| Formula | Symmetry | Case | Method | Remark | Highest optical phonon frequency at Γ [cm^-1] |
|---|---|---|---|---|---|
| GaAl2N3 | P-3m1 | under an applied pressure of 8 GPa | PBEsol | without LO-TO splitting | 790 |
| TiCu3In2 | P4/mmm | - | PBEsol | without LO-TO splitting | 242 |
| FeSi-type RuGe | - | ε_[001] = -2%, uniaxial | PET-OMat-S (machine-learned potential) | without LO-TO splitting | 290 |
| NaAgTe | P4/nmm | - | PET-OMAD-S (machine-learned potential) | without LO-TO splitting | 144 |
| HfZrN2O | I4mm | under an applied pressure of 3 GPa | r²SCAN | without LO-TO splitting | 802 |
| ordered BeCdS0.5Te1.5 | Pmm2 | constrained to the Be2Hg2STe3 lattice | HISS | without LO-TO splitting | 509 |
| Hf2ZnN | P6_3/mmc | - | HSE06 | without LO-TO splitting | 557 |
| MgPb2SnS4 | P2/m | +2.4% uniaxial strain along [100], other dimensions held | r²SCAN | without LO-TO splitting | 244 |
| MgSc2HfN4 | P2/m | ε_[100] = +1%, uniaxial | r²SCAN | without LO-TO splitting | 683 |
| ordered Cd0.5Zn0.5Se0.25S0.75 | C2 | - | PET-OMAD-S (machine-learned potential) | without LO-TO splitting | 309 |
| TaW3 | P2/m | - | MACE-MPA-0 (machine-learned potential) | without LO-TO splitting | 196 |
| ordered In0.25Ga0.75P | Pm | under an applied pressure of 3 GPa | PBEsol | without LO-TO splitting | 397 |